r²SCAN gives S4TaTl3 (P-43m) a magnetic moment per atom of 0.0 μ_B/atom.

r2SCAN+U predicts that lithium cobalt oxide (Cccm) has a maximum magnetic moment on an individual atom of 2.04 μ_B, a spontaneous magnetization of 0.00 T, a magnitude of the spin polarisation of the Fermi-level density of states of 0.0 % and an energy by which FM order is favored over the best competing order of -3 meV per magnetic atom.

r²SCAN gives PtSb2Y6 (P-62m) a volumetric mass density of 6.50 g/cc, a cohesion energy of 4.93 eV/atom and a density of states at the Fermi level of 0.575 per eV per atom.

HSE06 predicts that BF5HNa (P-1) has a calculated minimum vertical gap between the valence and conduction bands of 10.02 eV.

r2SCAN+rVV10 predicts that Br4ClRbSr2 (I4/mcm) has a cell volume per atom of 31 Å³ per atom.

r²SCAN predicts that OsN2F3 (C2/c) has a max. AM spin splitting of 0.36 eV, an average altermagnetic spin splitting of 0.188 eV and an energy by which the lowest altermagnetic ordering is favored over its best non-AM competitor of 0.1 meV per magnetic atom.

r²SCAN gives TaFe2 (P63/mmc) a cell volume per atom of 14 Å³ per atom.

r²SCAN predicts that BeMn2Si3 (P4mm) has a volumetric mass density of 5.34 g/cc and a cohesion energy of 4.32 eV/atom.

r2SCANh predicts that F6TcV (R-3) has a cell volume per atom of 13 Å³ per atom.

r2SCAN+rVV10 predicts that Cs3Bi2Cl9 (R-3m) has a cell volume per atom of 32 Å³ per atom.

G0W0@HSE06 gives F3InNi (Pm-3m) (start: HSE06) a bandgap from single-shot GW on top of HSE06 of 5.31 eV, a minimum spin-conserving direct band gap (HSE06+G0W0) of 5.31 eV, a spin splitting of the conduction band edge (HSE06+G0W0) of 0.00 eV and an exchange splitting of the valence band maximum from G0W0 on top of HSE06 of 0.00 eV.

HSE06 gives LiMnP (P4/nmm) an E_form of -0.8 eV/atom.

r2SCAN+U gives CaYMn2O6 (P21/m) a cell volume per atom of 11 Å³ per atom.

r²SCAN predicts that BeGaMnPt (I-4m2) has a magnetic moment per atom of 0.0 μ_B/atom.

r2SCAN linear response predicts that CuF6FeK2 (Fm-3m) (transition: Néel) has an energy width of the spin-wave dispersion from a linear-response (LR) calculation of 7 meV and a magnon velocity from linear response of 3.2 km/s.

r²SCAN predicts that Be2F8K2LiNa (P-3m1) has a volumetric mass density of 2.68 g/cc, an energy relative to competing phases of 44 meV atom⁻¹ and a cohesion energy of 4.62 eV/atom.

HSE06 predicts that TlIn5Se8 (C2/m) has a calculated E_gap of 1.8 eV.

r²SCAN predicts that AsPaTe (P4/nmm) has a magnetic moment per atom of 0.0 μ_B/atom.

r²SCAN gives AlFeRuTa (F-43m) a cell volume per atom of 14 Å³ per atom.

spin-polarised G0W0@HSE06 gives Mn2FeO3 (C2/c) (start: HSE06) an onset of empty d states above EC in HSE06-based G0W0 of 1.62 eV.

r²SCAN gives As2BaNaPt2 (P-3m1) a volumetric mass density of 8.17 g/cc, a cohesion energy of 4.15 eV/atom and a density of states at the Fermi level of 0.72 per eV per atom.

HSE06 predicts that PtS2Se2Zr (P-3m1) has a calculated minimum vertical gap between the valence and conduction bands of 1.35 eV.

HSE06 predicts that I3Lu2SbSe3 (Cm) has a calculated E_gap of 2.6 eV.

r2SCAN+rVV10 gives TlCuO (I-4m2) a volumetric mass density of 8.63 g/cc, an energy relative to competing phases of 30 meV atom⁻¹ and a cohesion energy of 3.69 eV/atom.

r²SCAN gives BeGaGd (P-6m2) a magnetic moment per atom of 2.6 μ_B/atom.

r2SCAN+U predicts that CaMo2O4 (I41/amd) has a calculated minimum vertical gap between the valence and conduction bands of 3.22 eV.

G0W0 with the Bethe-Salpeter equation (from r2SCAN) gives NaO6Si2Y (P21/c) a calculated optical bandgap at the G0W0/BSE level of 7.13 eV, a lowest direct excitonic transition energy from G₀W₀ and the Bethe–Salpeter equation of 7.13 eV and a calculated exciton binding energy Eb accounted for in the optical band gap of 0.82 eV.

PBE predicts that Zr2BBr2 (P-3m1) has a volumetric mass density of 4.97 g/cc, an energy relative to competing phases of -61 meV atom⁻¹, a cohesion energy of 5.47 eV/atom and a density of states at the Fermi level of 0.26 per eV per atom.

HSE06 predicts that Li6AsF3 (P4/nmm) has a calculated E_gap of 1.6 eV.

r²SCAN predicts that ordered Mg1.5Hg0.5Tl (P63/mmc) has an E_form of -0.1 eV/atom.

r²SCAN predicts that FeNNi3 (Pm-3m) has a magnetic moment per atom of 0.9 μ_B/atom. When (Fe0.25Ni0.75)4N (alloy, γ' perovskite-type, Pm-3m) is measured, the saturation moment per atom is 0.678 μB (powder, 80 K, vibrating sample magnetometer).

r2SCAN+rVV10 gives HgSe4Tl2 (Pmn21) a cell volume per atom of 29 Å³ per atom.